transition-state theory on optB88-vdW//r2SCAN+rVV10 predicts that the reaction SiMe3(NMe2) → C5H14NSi* + H* (by C-H scission; SiMe3(NMe2) = (dimethylamino)trimethylsilane) on bare Ru(10-10) (0.92 nm² cell, gas at 10 Pa) (remark: r2SCAN+rVV10 missed its lab check on sticking probabilities; its electronic state is in doubt; r2SCAN+rVV10's magnetism here may be an artefact) has an Arrhenius activation energy of the reaction from the adsorbed state at 250 °C of 0.30 eV, a log10 of the first-order rate constant for reaction of the adsorbed species, in s⁻¹, at 250 °C of 9.8, a log10 of the reverse rate constant in s⁻¹ at 250 °C of 4.5 and a log10 of the reaction probability at 250 °C of 0.0.
LAK on r2SCAN geometries predicts that GaN (space group P63mc) with 1.39% S occupancy of the N sites (6.1×10²⁰ S atoms per cm³) (neutral dopants in a periodic supercell, undoped r2SCAN lattice parameters, without SOC) (remark: not checked against measurements) has a dopant-induced VB edge shift (host-core reference) of -0.024 eV, a Bloch spectral weight of the VB edge of 99 %, a S contribution to the valence band maximum of 0.4 %, an E_C(doped) − E_C(undoped) with the host cores aligned of -0.008 eV, a spectral weight retained by the conduction band edge of 99 % and a S contribution to the conduction band minimum of 0.5 %.
r²SCAN predicts that interstitial H in amorphous In-Ga-Zn oxide (In:Ga:Zn = 2:3:1) (mean over O sites bonded to 1 In + 3 Ga) (remark: a learned potential made the glass; not checked against measurements) has an energy relative to the average O site, charge +1 of 0.30 eV.
r2SCAN on r2SCAN+rVV10 geometries gives reacted XeF2 (split into FHOXe (with OH from the slab, with no bond to the surface) and F (on Si)) on α-cristobalite SiO2(101) with 4.9 single silanols per nm² (coverage 0.61 per nm²) (remark: other products may be lower) a change in vacuum level on adsorption (after minus before) of 0.34 eV.
CCSD(T)//PBE0-D3(BJ) gives the gas-phase reaction Al(OH) → Al + OH (remark: not checked against measurements) a ΔH_diss(298 K) of the bond of 541.4 kJ mol⁻¹.
r2SCAN+rVV10 predicts that rock salt Al0.75Sc0.25N with In on 2.08% of the cation sites (stress-free, one quasi-random Al35Sc12InN48 cell) has a N effective coordination number of 5.8 and a mean bond length of nitrogen atoms of 2.081 angstrom.
PBE0-D3(BJ)//ωB97X-D3(BJ) gives the gas-phase dissociation TiCp(NH2)3 → Ti(NH2)3 + Cp (remark: not checked against measurements) a bond dissociation energy at 0 K of 3.20 eV.
r2SCAN-D4//ωB97X-D3(BJ) gives the gas-phase dissociative electron attachment e⁻ + TeO2F2 → TeO2F + F⁻ (remark: not checked against measurements) a thermochemical threshold E_th(0 K) of 0.11 eV.
RPBE//rev-vdW-DF2 predicts that the reaction SiH4* + Cl* → SiH3* + HCl* on Co/Si-terminated CoSi(100) precovered with 8.5 Cl per nm² (slab area 1.17 × 10⁻¹⁴ cm² per cell) (remark: the surface itself rearranges; the barrier may be too high, as the path starts above the reactants' lowest state; the layer rearranges into a higher form than its reference, and a lower one may exist) has a reverse barrier height, E_b,rev, from products at infinite separation on the surface of 2.82 eV.
LAK on r2SCAN geometries gives a Zn atom (bonded to 4 O; 3.67 Å from the defect) at an O vacancy holding one H (charge +1; as H on metal; the missing O was bonded to 1 In and 3 Zn; nearest metals Zn at 1.7 Å, In at 2.1 Å, Zn at 2.2 Å, Zn at 2.5 Å and Zn at 3.1 Å) in amorphous In-Zn-O with In:Zn = 1:3 (remark: such values missed their lab check; a learned potential made the glass) a zinc-67 quadrupolar coupling C_Q of 24.4 MHz.
rev-vdW-DF2 predicts that EtSH adsorbed on bare cubic TaN(100), distorted (molecular adsorption, coverage 0.65 nm⁻²) (remark: the same calculation in r2SCAN+rVV10 missed its lab check; the thin slab distorts; the surface is metastable, as it has a lower form) has an adsorption energy (negative if bound) of -1.09 eV.
r2SCAN+rVV10 gives a free-standing (001) film of 6 cation layers cut from tetragonal (P42/nmc) HfO2 (indexed on a 3.6 × 3.6 × 5.2 Å cell, with 2 × (O replaced by 2 F) on each face per 25 Å² cell) (remark: not checked against measurements; it may have no barrier to the lower form; only metastable; the k-mesh can miss a band edge) an electron affinity E_vac − E_C (bulk E_C, avg. of both faces) of 3.55 eV.
r2SCAN+rVV10 predicts that the reaction Hf(C2H5)3* + F* → Hf vacancy + HfF(C2H5)3(g) at a top Hf atom (originally bonded to 6 F) on HfF₄(100) (periodic surface cell, 1.52 nm² in area) (remark: not checked against measurements) has an energy cost of releasing the etch product from the surface into the gas phase of 3.00 eV.
r2SCAN+rVV10 gives polar Pca2₁ Hf₀.₅Zr₀.₅O₂ containing Er on 12.5% of cation sites together with compensating O-site vacancies on 3.12% of O sites (σ = 0, Hf₁₄Zr₁₄Er₄O₆₂ SQS (one configuration), homogeneous P reversal through Pbcm, O anions traversing the metal planes) a mean distance moved by the anions relative to the cations of 0.772 angstrom and a Z* of an anion averaged over its travel of -2.01 e.
HSE06 on r2SCAN geometries gives a Ga atom (neighbours O at 1.90, 1.93, 1.93 and 1.98 Å; H at 1.68 Å; nearest metal Zn at 3.03 Å; 1.68 Å from the defect) at an O vacancy holding one H (charge -1; as H on metal; the missing O was bonded to 2 In and 1 Ga; nearest metals In at 1.4 Å, In at 2.1 Å, Ga at 2.7 Å, Ga at 3.2 Å and Zn at 3.2 Å) in amorphous InGaZnO4 of low density (5.53 g/cm³) (remark: such values missed their lab check; a learned potential made the glass; it may ionize in a larger cell; metals trap two of the electrons, and in HSE06 such forms are almost never as stable as charge +1) a ⁷¹Ga quadrupolar coupling constant C_Q of 13.1 MHz and a quadrupolar asymmetry of 0.13.
ωB97M-V//PBE0-D3(BJ) gives the gas-phase reaction AlH2(iPr) → AlH + C3H8 (remark: not checked against measurements) an enthalpy change of the reaction at 298 K of 89.5 kJ mol⁻¹, a Δ_rG (298 K, 1 bar) of 54 kJ mol⁻¹, a Δ_rG (500 K, 1 bar) of 29 kJ mol⁻¹ and a Δ_rG (700 K, 1 bar) of 5 kJ mol⁻¹.
CCSD(T)//PBE0-D3(BJ) gives the gas-phase reaction Al(CH3O)Cl2 → Al(CH3O)Cl + Cl (remark: not checked against measurements) a molar reaction enthalpy at 298 K of 485.9 kJ mol⁻¹.
r2SCAN+rVV10 on rescaled PBEsol geometries gives the close-packed A-step edge (square microfacet) on the (111) face of cubic aluminum (Al) (Fm3̄m, #225) (non-reconstructed, one atomic layer in height) (remark: this method missed its lab check; not converged with the slab's thickness or the k-mesh) an E_step per unit length (extrapolated to L → ∞ from terrace widths L = 6.6–13.9 Å) of 96.6 meV/Å.
PBEsol predicts that La-substituted m-phase Hf₀.₅Zr₀.₅O₂ (P21/c) with a La cation fraction of 6.25% and a compensating O-vacancy fraction of 1.56% (film constrained in plane to the (001) net of the polar phase, biaxially strained by +3%, own lowest-energy orientation, alloy modeled by one Hf₁₅Zr₁₅La₂O₆₃ SQS) (remark: not checked against measurements) has a shortest edge length of the pseudo-cubic unit cell of 5.121 angstrom, an intermediate axis length of the pseudocubic unit cell of 5.212 angstrom and a longest pseudocubic axis of 5.429 angstrom.
LDA predicts that tetragonal (P42/nmc) Hf0.5Zr0.5O2 with Ca on 6.25% of the cation sites and compensating vacancies on 3.12% of the O sites (clamped to the polar phase's (111) plane at +2% biaxial strain, in its own lowest orientation, one quasi-random Hf15Zr15Ca2O62 cell) (remark: the same calculation in r2SCAN+rVV10 missed its lab check; the tetragonal cell is distorted, and is tetragonal only on average) has a mean strain-clamped static permittivity, electronic plus ionic of 30.0, a static ε_zz at fixed strain, z along the film normal and the fourfold axis at about 55° to z of 23.9, a lowest principal clamped static permittivity ε^S of 23.3, an intermediate principal static dielectric constant (strain-clamped) of 29.4 and a largest principal static dielectric constant at fixed strain of 37.2.
transition-state theory on r2SCAN+rVV10 predicts that WF6 adsorbed on a full inhibitor layer of acetic acid (bound by AcOH + OH* → C2H3O2* + H2O; 5.4 per nm²) on amorphous Al2O3 with 7.2 OH per nm² (1.11 nm² cell, gas at 10 Pa) (remark: not checked against measurements; one patch of a glass that a learned potential made; the reference layer relaxed to a lower form; the slab has a lower form; with estimated vibrations) has a log10 of the equilibrium fractional coverage of the molecular (non-dissociated) precursor state at 400 °C, ignoring its reactions of -10.3.
ωB97M-V//ωB97X-D3(BJ) gives gaseous TiCpBr (name: bromo(cyclopentadienyl)titanium) (remark: the singlet is spin-contaminated, so the true gap is probably about twice this) a singlet–triplet splitting ΔE_ST (singlet minus triplet, no ZPE) of 0.32 eV.
RPBE//r2SCAN+rVV10 gives the reaction MeSO3H → CH3O3S* + H* (by C-H scission; MeSO3H = methanesulfonic acid) on clean (111) facet of Cu (0.88 nm² of surface per supercell) (remark: r2SCAN+rVV10 missed its lab check on barriers) a reaction barrier from the adsorbed state of 1.85 eV and an energy of the transition state with respect to the separated reactants of 2.08 eV.
B2GP-PLYP-D3(BJ)//ωB97X-D3(BJ) predicts that gaseous SiO(OH)2 (name: dihydroxooxosilicon) (remark: not checked against measurements) has an IE_v of 11.09 eV, an adiabatic ionisation energy of 10.42 eV, an electron affinity E(optimized neutral) − E(optimized anion) of 0.55 eV and a negative-ion vertical detachment energy of 1.78 eV.
transition-state theory with Eckart tunneling on ωB97M-V//ωB97X-D3(BJ) predicts that the gas-phase abstraction Rh(acac)3 + H → Rh(CH3C(O)CHC(CH2)O)(acac)2 + H2 (acac: acetylacetonate) (remark: not checked against measurements) has a base-10 logarithm of the limiting high-pressure rate constant k_∞ in cm³ molecule⁻¹ s⁻¹ at 100 °C of -14.3, a base-10 logarithm of the limiting high-pressure rate constant k_∞ in cm³ molecule⁻¹ s⁻¹ at 200 °C of -13.5, a base-10 logarithm of the limiting high-pressure rate constant k_∞ in cm³ molecule⁻¹ s⁻¹ at 300 °C of -12.9 and a base-10 logarithm of the limiting high-pressure rate constant k_∞ in cm³ molecule⁻¹ s⁻¹ at 400 °C of -12.5.
optB88-vdW//rev-vdW-DF2 gives the reaction Ir(EtCp)(cod)(g) + 81/2 O3(g) → Ir(s) + 15 CO2(g) + 81/2 O2(g) + 21/2 H2O(g) (cod: 1,5-cyclooctadiene) (remark: this method missed its lab check, putting depositions too far uphill) a reaction energy without zero-point or thermal corrections of -139.12 eV, a free energy of reaction, ΔG_r, at 200 °C and a partial pressure of 1 bar for each gas of -155.71 eV, a free energy of reaction, ΔG_r, at 300 °C and a partial pressure of 1 bar for each gas of -159.31 eV and a free energy of reaction, ΔG_r, at 400 °C and a partial pressure of 1 bar for each gas of -162.82 eV.
ωB97M-V/SMD//B3LYP-D4 predicts that the H₃O⁺-assisted cleavage of the Si–N bond of Si(NH₂)₃-N(SiH₃)₂ (a Si3N4 model cluster) by H₃PO₄ in water (associative reaction path, 1 M etchant as a preformed complex, 3 added explicit waters) (remark: this method missed its lab check) has an electronic energy of the post-reaction complex with respect to the separated reactants of -200.6 kJ mol⁻¹.
scalar-relativistic CCSD(T) predicts that a pair of neutral Ti and Co atoms in vacuum (classical trajectories on the repulsive branch of the lowest potential curve found, at the stated c.m. energy) (remark: not checked against measurements; less sure, as one determinant describes the pair poorly) has a transport cross section at 100 eV of 2.86 Å², a transport cross section at 300 eV of 1.79 Å², a transport cross section at 1000 eV of 0.995 Å² and a transport cross section at 3000 eV of 0.509 Å².
r2SCAN+rVV10 gives the etch step (*Si)3Si• + COF2(g) → (*Si)3SiF + COF(g) (the dangling bond taking F from COF2) on (111)-oriented silicon in which every top surface atom carries one H atom (simulation box with 1.15 nm² in-plane area) a change Δp in the outward component of the cell's electric dipole moment from the starting surface to the activated complex of -0.21 e Å, a Hirshfeld charge of the reacting Si in the TS of 0.09 e, a Hirshfeld charge of the reacting C in the TS of 0.25 e, a Hirshfeld charge of the reacting F in the TS of -0.09 e and a post-reaction outward dipole of the simulation cell minus that of the pre-reaction surface (any gas-phase product excluded) of -0.13 e Å.
r2SCAN+rVV10 on rev-vdW-DF2 geometries gives an ordered monolayer of the alkyne C8H6 (R-C≡CH → RCC* + ½ H2, R = phenyl) on bare W(110) (4.72 molecules per nm², 2 per cell) (remark: not checked against measurements) an average reaction energy per adsorbate (uncoated surface and gas as reference, negative = favourable) of -4.30 eV and a surface work function prior to functionalisation of 5.02 eV.
r2SCAN + Landauer transport gives the symmetric tilt grain boundary in hcp Os with tilt axis [12̄10] and grain boundary plane (303̄1) (remark: this method missed its lab check; may not be converged) a RA product of 1.08 fΩ m², a R̄ of 56.0 % and an area-normalised Landauer conductance, G/A of 0.5171 ×10¹⁵ S/m².
LAK gives cubic Ir₃Sn₇ (Im3̄m, #229) (r2SCAN-optimized geometry) (remark: its Fermi surface is small, so slight doping could change this greatly) a ballistic conductance per unit area across the (001) plane of 0.0150 ×10¹⁵ S/m², a ballistic conductance per unit area across the (110) plane of 0.0147 ×10¹⁵ S/m² and a ballistic conductance per unit area across the (111) plane of 0.0147 ×10¹⁵ S/m².